First-principles data

orthorhombic ordered Sn$_{0.5}$Si$_{0.5}$O$_2$(010) [#65], 15.9 Å film by DFT-r2SCAN -> E$_{surf}$ 1.46 J/m^2
orthorhombic ordered Sc$_{0.8}$In$_{0.2}$N(010) [#71], 6.8 Å film by SevenNet-0+D3(BJ) (machine-learned potential) -> E$_{surf}$ 1.55 J/m^2
orthorhombic ordered Ge$_{0.5}$Si$_{0.5}$O$_2$(110) [#20], 10.0 Å film by revTPSS (remark: doubtful: it includes the strain energy of another functional's geometry) -> E$_{surf}$ 0.95 J/m^2
VCoSi [F-43m], (110) surface, 11.4 Å film by DFT (LDA) (remark: doubtful: it includes the strain energy of another functional's geometry) -> E$_{surf}$ 3.11 J/m^2